Simulation summary

r²SCAN with half a core hole run on amorphous multicomponent oxide with In, Ga and Zn cations in a mole ratio of 3:1:1, O atom (neighbours Ga at 1.93 Å (which has 5 O), In at 2.07 Å (6 O), In at 2.19 Å (6 O)), defect-free, quenched sample 7, 1 eV broadening, energy scale calibrated to ZnO's measured peak (remark: such values missed their lab check; a learned potential made the glass) finished: O K-edge XANES onset energy at σ = 0.25 Mb = 531.45 eV, center of gravity of the O K-edge absorption from 528 to 548 eV = 538.77 eV, location of the 1st of 3 maxima in the O K-edge absorption cross-section = 534.5 eV, energy of the 2nd of 3 maxima in the oxygen K-edge X-ray absorption spectrum = 536.8 eV, energy position of peak 3 of 3 in the O K-edge absorption spectrum = 539.9 eV
r²SCAN with a full core hole run on amorphous Ga-Zn oxide (Ga:Zn = 1:2), O atom (neighbours Ga at 1.84 Å (which has 5 O), Ga at 1.93 Å (6 O), Zn at 2.05 Å (4 O), Zn at 2.11 Å (4 O)), defect-free, quenched sample 5, 1 eV broadening, energy scale calibrated to ZnO's measured peak (remark: such values missed their lab check; a learned potential made the glass) finished: O K-edge XANES onset energy at σ = 0.25 Mb = 532.47 eV, center of gravity of the O K-edge absorption from 528 to 548 eV = 539.37 eV, location of the 1st of 4 maxima in the O K-edge absorption cross-section = 534.7 eV, energy of the 2nd of 4 maxima in the oxygen K-edge X-ray absorption spectrum = 539.5 eV, energy position of peak 3 of 4 in the O K-edge absorption spectrum = 542.1 eV, O K-edge XANES peak energy (peak 4 of 4) = 546.0 eV
LAK with a full core hole on r²SCAN geometries run on amorphous multicomponent oxide with In, Ga and Zn cations in a mole ratio of 2:1:3, O atom (neighbours Ga at 1.98 Å (which has 5 O), Zn at 2.02 Å (6 O), In at 2.22 Å (5 O), In at 2.30 Å (6 O)), defect-free, quenched sample 3, 1 eV broadening, energy scale calibrated to ZnO's measured peak (remark: such values missed their lab check; a learned potential made the glass) finished: O K-edge XANES onset energy at σ = 0.25 Mb = 531.63 eV, center of gravity of the O K-edge absorption from 528 to 548 eV = 538.47 eV, location of the 1st of 3 maxima in the O K-edge absorption cross-section = 533.0 eV, energy of the 2nd of 3 maxima in the oxygen K-edge X-ray absorption spectrum = 535.3 eV, energy position of peak 3 of 3 in the O K-edge absorption spectrum = 539.3 eV
r²SCAN with a full core hole run on amorphous In-Ga oxide (In:Ga = 2:1), O atom (neighbours In at 2.03 Å (which has 4 O), In at 2.04 Å (4 O), In at 2.12 Å (6 O); 1.82 Å from the defect) at an O vacancy (charge +2; the missing O was bonded to 3 In and 1 Ga; nearest metals In at 2.3 Å, Ga at 2.4 Å, In at 2.5 Å, In at 3.2 Å and Ga at 3.5 Å), 1 eV broadening, energy scale calibrated to ZnO's measured peak (remark: such values missed their lab check; a learned potential made the glass) finished: O K-edge XANES onset energy at σ = 0.25 Mb = 531.64 eV, center of gravity of the O K-edge absorption from 528 to 548 eV = 538.39 eV, location of the 1st of 3 maxima in the O K-edge absorption cross-section = 533.1 eV, energy of the 2nd of 3 maxima in the oxygen K-edge X-ray absorption spectrum = 537.5 eV, energy position of peak 3 of 3 in the O K-edge absorption spectrum = 543.3 eV
r²SCAN with a full core hole run on amorphous In-Ga-Zn oxide (In:Ga:Zn = 1:3:2), O atom (neighbours Ga at 1.86 Å (which has 4 O), Zn at 2.03 Å (4 O), Zn at 2.11 Å (4 O), In at 2.27 Å (6 O)), defect-free, quenched sample 8, 1 eV broadening, energy scale calibrated to ZnO's measured peak (remark: such values missed their lab check; a learned potential made the glass) finished: O K-edge XANES onset energy at σ = 0.25 Mb = 532.75 eV, center of gravity of the O K-edge absorption from 528 to 548 eV = 538.45 eV, location of the 1st of 2 maxima in the O K-edge absorption cross-section = 534.7 eV, energy of the 2nd of 2 maxima in the oxygen K-edge X-ray absorption spectrum = 545.6 eV
LAK with a full core hole on r²SCAN geometries run on amorphous In-Ga oxide (In:Ga = 3:1), O atom (of a hydroxyl; neighbours Ga at 1.97 Å (which has 5 O), In at 2.13 Å (4 O), In at 2.60 Å (6 O); H at 0.988 Å; 0.99 Å from the defect) at interstitial H (charge +1; as a hydroxyl; nearest metals Ga at 2.5 Å, In at 2.6 Å, In at 2.9 Å, In at 3.0 Å and In at 3.1 Å), 1 eV broadening, energy scale calibrated to ZnO's measured peak (remark: such values missed their lab check; a learned potential made the glass) finished: O K-edge XANES onset energy at σ = 0.25 Mb = 533.50 eV, center of gravity of the O K-edge absorption from 528 to 548 eV = 539.36 eV, location of the 1st of 3 maxima in the O K-edge absorption cross-section = 535.6 eV, energy of the 2nd of 3 maxima in the oxygen K-edge X-ray absorption spectrum = 537.9 eV, energy position of peak 3 of 3 in the O K-edge absorption spectrum = 542.2 eV
LAK with a full core hole on r²SCAN geometries run on a-InGaO (In:Ga = 1:2), O atom (neighbours Ga at 1.84 Å (which has 4 O), Ga at 1.84 Å (4 O), In at 2.14 Å (7 O)), defect-free, quenched sample 3, 1 eV broadening, energy scale calibrated to ZnO's measured peak (remark: such values missed their lab check; a learned potential made the glass) finished: O K-edge XANES onset energy at σ = 0.25 Mb = 532.80 eV, center of gravity of the O K-edge absorption from 528 to 548 eV = 538.84 eV, location of the 1st of 3 maxima in the O K-edge absorption cross-section = 534.2 eV, energy of the 2nd of 3 maxima in the oxygen K-edge X-ray absorption spectrum = 538.3 eV, energy position of peak 3 of 3 in the O K-edge absorption spectrum = 544.4 eV
r²SCAN with half a core hole run on a-InZnO (In:Zn = 5:1), O atom (of a hydroxyl; neighbours In at 2.17 Å (which has 6 O), In at 2.25 Å (6 O), In at 2.25 Å (5 O); H at 0.987 Å; 0.99 Å from the defect) at interstitial H (charge +1; as a hydroxyl; nearest metals In at 2.6 Å, In at 2.7 Å, In at 2.7 Å, In at 2.8 Å and In at 2.8 Å), 1 eV broadening, energy scale calibrated to ZnO's measured peak (remark: such values missed their lab check; a learned potential made the glass) finished: O K-edge XANES onset energy at σ = 0.25 Mb = 533.75 eV, center of gravity of the O K-edge absorption from 528 to 548 eV = 539.88 eV, location of the 1st of 2 maxima in the O K-edge absorption cross-section = 535.4 eV, energy of the 2nd of 2 maxima in the oxygen K-edge X-ray absorption spectrum = 539.5 eV
r²SCAN with half a core hole run on amorphous InGaZnO4 (cooled at 3 K/ps), O atom (neighbours Ga at 1.84 Å (which has 4 O), Ga at 1.88 Å (4 O), In at 2.09 Å (6 O)), defect-free, quenched sample 7, 1 eV broadening, energy scale calibrated to ZnO's measured peak (remark: such values missed their lab check; a learned potential made the glass) finished: O K-edge XANES onset energy at σ = 0.25 Mb = 532.86 eV, center of gravity of the O K-edge absorption from 528 to 548 eV = 539.14 eV, location of the 1st of 3 maxima in the O K-edge absorption cross-section = 536.0 eV, energy of the 2nd of 3 maxima in the oxygen K-edge X-ray absorption spectrum = 544.4 eV, energy position of peak 3 of 3 in the O K-edge absorption spectrum = 546.8 eV
r²SCAN with a full core hole run on a-InGaO (In:Ga = 1:5), O atom (of a hydroxyl; neighbours Ga at 1.85 Å (which has 4 O), In at 2.12 Å (6 O); H at 1.019 Å; 1.02 Å from the defect) at interstitial H (charge +1; as a hydroxyl; nearest metals Ga at 2.4 Å, Ga at 2.5 Å, In at 2.5 Å, Ga at 2.7 Å and Ga at 3.3 Å), 1 eV broadening, energy scale calibrated to ZnO's measured peak (remark: such values missed their lab check; a learned potential made the glass) finished: O K-edge XANES onset energy at σ = 0.25 Mb = 533.31 eV, center of gravity of the O K-edge absorption from 528 to 548 eV = 539.75 eV, location of the 1st of 3 maxima in the O K-edge absorption cross-section = 534.8 eV, energy of the 2nd of 3 maxima in the oxygen K-edge X-ray absorption spectrum = 539.7 eV, energy position of peak 3 of 3 in the O K-edge absorption spectrum = 544.9 eV
LAK with a full core hole on r²SCAN geometries run on amorphous multicomponent oxide with In, Ga and Zn cations in a mole ratio of 3:2:1, O atom (neighbours Ga at 1.93 Å (which has 4 O), Ga at 2.00 Å (5 O), In at 2.17 Å (5 O), In at 2.46 Å (5 O)), defect-free, quenched sample 8, 1 eV broadening, energy scale calibrated to ZnO's measured peak (remark: such values missed their lab check; a learned potential made the glass) finished: O K-edge XANES onset energy at σ = 0.25 Mb = 532.61 eV, center of gravity of the O K-edge absorption from 528 to 548 eV = 538.18 eV, location of the 1st of 3 maxima in the O K-edge absorption cross-section = 534.4 eV, energy of the 2nd of 3 maxima in the oxygen K-edge X-ray absorption spectrum = 537.6 eV, energy position of peak 3 of 3 in the O K-edge absorption spectrum = 546.6 eV
LAK with a full core hole on r²SCAN geometries run on a-GaZnO (Ga:Zn = 2:1), O atom (neighbours Ga at 1.84 Å (which has 4 O), Ga at 1.94 Å (5 O), Zn at 2.03 Å (5 O), Zn at 2.15 Å (5 O)), defect-free, quenched sample 2, 1 eV broadening, energy scale calibrated to ZnO's measured peak (remark: such values missed their lab check; a learned potential made the glass) finished: O K-edge XANES onset energy at σ = 0.25 Mb = 532.77 eV, center of gravity of the O K-edge absorption from 528 to 548 eV = 539.07 eV, location of the 1st of 3 maxima in the O K-edge absorption cross-section = 534.9 eV, energy of the 2nd of 3 maxima in the oxygen K-edge X-ray absorption spectrum = 537.4 eV, energy position of peak 3 of 3 in the O K-edge absorption spectrum = 541.4 eV
LAK with a full core hole on r²SCAN geometries run on amorphous In-Ga-Zn oxide (In:Ga:Zn = 1:4:1), O atom (neighbours Ga at 1.91 Å (which has 5 O), Ga at 1.97 Å (5 O), In at 2.12 Å (6 O)), defect-free, quenched sample 8, 1 eV broadening, energy scale calibrated to ZnO's measured peak (remark: such values missed their lab check; a learned potential made the glass) finished: O K-edge XANES onset energy at σ = 0.25 Mb = 532.12 eV, center of gravity of the O K-edge absorption from 528 to 548 eV = 538.78 eV, location of the 1st of 2 maxima in the O K-edge absorption cross-section = 533.8 eV, energy of the 2nd of 2 maxima in the oxygen K-edge X-ray absorption spectrum = 541.8 eV
LAK with a full core hole on r²SCAN geometries run on amorphous multicomponent oxide with In, Ga and Zn cations in a mole ratio of 1:3:6, O atom (neighbours Zn at 1.85 Å (which has 3 O), Ga at 1.96 Å (5 O), Zn at 1.98 Å (4 O), Zn at 2.10 Å (4 O); 3.27 Å from the defect) at an O vacancy (charge 0; the missing O was bonded to 4 Zn; nearest metals Zn at 1.6 Å, Zn at 1.8 Å, Zn at 1.9 Å, Zn at 2.6 Å and Ga at 3.5 Å), 1 eV broadening, energy scale calibrated to ZnO's measured peak (remark: such values missed their lab check; a learned potential made the glass) finished: O K-edge XANES onset energy at σ = 0.25 Mb = 531.84 eV, center of gravity of the O K-edge absorption from 528 to 548 eV = 539.24 eV, location of the 1st of 3 maxima in the O K-edge absorption cross-section = 535.3 eV, energy of the 2nd of 3 maxima in the oxygen K-edge X-ray absorption spectrum = 539.9 eV, energy position of peak 3 of 3 in the O K-edge absorption spectrum = 544.9 eV
LAK with a full core hole on r²SCAN geometries run on amorphous multicomponent oxide with In, Ga and Zn cations in a mole ratio of 1:1:2, O atom (neighbours Ga at 1.86 Å (which has 4 O), Zn at 1.97 Å (4 O), Zn at 2.10 Å (4 O), In at 2.39 Å (6 O)), defect-free, quenched sample 7, 1 eV broadening, energy scale calibrated to ZnO's measured peak (remark: such values missed their lab check; a learned potential made the glass) finished: O K-edge XANES onset energy at σ = 0.25 Mb = 532.58 eV, center of gravity of the O K-edge absorption from 528 to 548 eV = 538.35 eV, location of the 1st of 2 maxima in the O K-edge absorption cross-section = 534.3 eV, energy of the 2nd of 2 maxima in the oxygen K-edge X-ray absorption spectrum = 546.0 eV
LAK with a full core hole on r²SCAN geometries run on a-InZnO (In:Zn = 1:2), O atom (of a hydroxyl; neighbours In at 2.09 Å (which has 5 O), In at 2.17 Å (6 O); H at 0.980 Å; 0.98 Å from the defect) at interstitial H (charge +1; as a hydroxyl; nearest metals Zn at 2.3 Å, In at 2.6 Å, In at 2.8 Å, In at 2.9 Å and Zn at 3.2 Å), 1 eV broadening, energy scale calibrated to ZnO's measured peak (remark: such values missed their lab check; a learned potential made the glass) finished: O K-edge XANES onset energy at σ = 0.25 Mb = 533.25 eV, center of gravity of the O K-edge absorption from 528 to 548 eV = 539.07 eV, location of the 1st of 2 maxima in the O K-edge absorption cross-section = 536.3 eV, energy of the 2nd of 2 maxima in the oxygen K-edge X-ray absorption spectrum = 538.9 eV